compound  symmetry  functional  volume [Å³/atom]
Hg2Pt3Se2  I2_13  DFT (r2SCAN)  20.8
Cu3O6Y  C2/m  DFT (r2SCAN)  12.8
BLiN4Si2  I-4  DFT (r2SCAN)  8.2
Hf6O12(O2)  P-1  r2SCAN+rVV10  12.0
CoP4Si2  C2  DFT (r2SCAN)  16.9
AlAsCd2S2  Imm2  r2SCAN+rVV10  24.0
Ca3RuO5  P212121  DFT (r2SCAN)  13.6
MgMn2Ti4  R-3m  DFT (r2SCAN)  17.2
Be2Se3Zn  Pna2_1  r2SCAN+rVV10  18.7
LaGeP2  P21  r2SCAN+rVV10  22.3
NbO4Se  P-1  r2SCAN+rVV10  14.8
Au2O3Zn2  P2_1/c  DFT (r2SCAN)  13.4